Computed values

| Crystal | Space group | Method | Plasma frequency [eV] | Rms Fermi velocity [×10⁵ m/s] | Resistivity times mean free path [×10⁻¹⁶ Ω m²] | Lowest plasma frequency [eV] | Highest plasma frequency [eV] | Resistivity times mean free path along best axis [×10⁻¹⁶ Ω m²] |
|---|---|---|---|---|---|---|---|---|
| Cu₂PdGeSe₄ | I-42m | r2SCAN | 2.63 | 3.12 | 24.7 | 2.41 | 2.73 | 23.7 |
| PdPt₆Ag | Amm2 | r2SCAN | 4.96 | 3.16 | 7.14 | 4.53 | 5.17 | 6.70 |
| Y2RhSn4 | Amm2 | r2SCAN | 3.69 | 5.22 | 20.0 | 2.59 | 4.38 | 13.9 |
| La2AgAl5 | Cmcm | r2SCAN | 2.64 | 3.33 | 25.5 | 1.73 | 3.08 | 18.5 |
| La₂Pt₄BiSb₃ | P-4m2 | r2SCAN | 3.61 | 5.92 | 24.3 | 2.42 | 4.07 | 19.4 |
| ScMgRuPd | P4mm | r2SCAN | 4.57 | 5.31 | 14.1 | 4.06 | 5.44 | 10.8 |
| PdPt₁₅Zn₄ | P4/mmm | r2SCAN | 4.89 | 4.04 | 9.34 | 4.38 | 5.12 | 8.43 |
| Ba₂AlZrS₅ | Cmc2₁ | r2SCAN+rVV10 | 1.56 | 3.13 | 70.9 | 0.14 | 2.58 | 25.8 |
| Y₂PdPt | P2₁/m | r2SCAN | 4.31 | 4.97 | 13.9 | 3.35 | 5.04 | 10.3 |
| Sr₂Rh₅Bi₄ | Fmmm | r2SCAN | 3.03 | 3.98 | 23.6 | 2.03 | 4.32 | 12.6 |
| SrPt₄Ge₂ | P4₂/mnm | r2SCAN | 3.75 | 4.80 | 18.4 | 2.76 | 5.20 | 10.8 |
| La2ZnO2 | I4/mmm | r2SCAN | 3.39 | 4.37 | 22.4 | 1.60 | 3.99 | 16.6 |